Within PBEsol, monoclinic CSi5 in C2/m is found to have an E_f of 0.15 eV per atom.
Within PBE+D3(BJ), monoclinic HfPtS2Se2 in P2/m is found to have an E_f of -0.89 eV per atom.
sphalerite-type CdTe was studied in PBE+D3 (remark: doubtful: it includes the strain energy of another functional's geometry), where its E_f equals -0.40 eV per atom. Measurements on it find a formation enthalpy of -99.6 kJ/mol, or -0.516 eV/atom (298 K).
trigonal Ga2AlN3 in P3m1 (P3m1 order with 17% unlike pairs) was studied in LDA, where its E_f equals -1.08 eV per atom.
orthorhombic RuCo7 in Cmm2 was studied in PET-OMat-S (machine-learned potential), where its E_f equals 0.07 eV per atom.
Mg3P2 in P-3m1 was studied in PET-MAD-S 1.6 (machine-learned potential), where its E_f equals -0.79 eV per atom. In the lab, Mg3P2 (Ia-3) shows a formation enthalpy of -464.42 kJ/mol (298 K).
Within MACE-MPA-0 (machine-learned potential), PbSi5N8 in R-3m is found to have an E_f of -0.44 eV per atom.
rhombohedral AuRuC2O6 in R-3 was studied in PBE (remark: doubtful: it includes the strain energy of another functional's geometry), where its E_f equals -0.76 eV per atom.